First-principles data

According to PBEsol, a (110)-oriented Rh5CuAl4 surface (No. 123) (6.3 Å film) has a density of states within about 0.2 eV of the Fermi energy of 0.700 states/eV per atom. At the r2SCAN level, CoNiPtCu4 (No. 15) (remark: doubtful: it includes the strain energy of another functional's geometry) shows a ΔE_mix vs. Immm CoPt2Cu4 and Immm CoNi2Cu4 of 0.335 meV per atom. At the HSE06 level, a (100)-oriented Rb2MgHF3 surface (No. 71) (10.1 Å film) shows an electron affinity (EA) of 0.68 eV. According to r2SCAN+D3(BJ), a Ge_Sn center (site 2 of 4) in ordered SnS1.5Te0.5 (No. 6) (1 in 8) has a substitutional energy of 1.11 eV. At the r2SCAN+D3(BJ)-ATM level, a neutral V_Nb center in ordered Ta0.5Nb0.5W3 (No. 65) (32-atom cell, from the pure elements) shows an energy of formation of 4.91 eV. At the GAM level, a neutral Sn_Se center (next to 2 Ge and 1 Sn) in a sheet of Ge6SnSe8 (30-atom cell, from the pure elements) (remark: doubtful: it includes the strain energy of another functional's geometry) shows an energy of formation of 0.79 eV. According to PBEsol, a neutral Co-on-N antisite in Co2N (Pbcn) (24-atom cell) has a density of states within about 0.4 eV of the Fermi energy of 1.057 states/eV per atom, a spin polarisation near the Fermi level of -24.41 %, a total spin magnetic moment of the cell of 7.567 μB and a largest single-site spin moment (m_max) of 1.587 μB. At the PBEsol level, Pt-site vanadium in CuPtF6 (No. 2) (1 in 6) shows a total spin magnetic moment of the cell of 5 μB and a largest single-site spin moment (m_max) of 0.633 μB. At the WC level, a neutral Bi_Mo center (5-fold site) in CuBiMo2O8 (No. 1) (36-atom cell) shows a total spin magnetic moment of the cell of 1 μB and a largest single-site spin moment (m_max) of 0.442 μB. According to TM, MnHg7S8 (No. 115) (far pair) has a total spin magnetic moment of the cell of 9.926 μB and a largest single-site spin moment (m_max) of 4.243 μB. According to PBEsol, a Sc_Zr center in Ba3Zr2PbO9 (No. 164) (1 in 6) has a calculated max. energy gap near EF of 2.950 eV and a calculated energy of the lowest unoccupied state relative to the highest occupied state of 0.000 eV. According to r2SCAN, HfTi3Mn3Ir (No. 47) (remark: doubtful) has a bulk modulus of 155 GPa. At the r2SCAN level, a (001) film of Ni4Al (about 7 Å thick) (remark: doubtful: a missing or small moment may come from starting with too little spin, or none) shows a work function of 4.82 eV. At the r2SCAN level, FeNb2S6 (C2/m) shows a density of states within about 0.2 eV of the Fermi energy of 0.187 states/eV per atom, a spin polarisation near the Fermi level of -16.84 % and a largest single-site spin moment (m_max) of 2.514 μB. At the PBEsol level, La7YO12 (No. 6) shows a ΔE_mix vs. Pnma Y2O3 and Pnma La2O3 of 21.93 meV per atom and a harmonic mean of the directional hole effective masses of 3.690 m_0. At the HSE06 level, In7Ag (P-6m2) (remark: doubtful: the cell and its end members may not have kept one structure) shows a ΔE_mix vs. P63/mmc Ag and P63/mmc In of 26.81 meV per atom.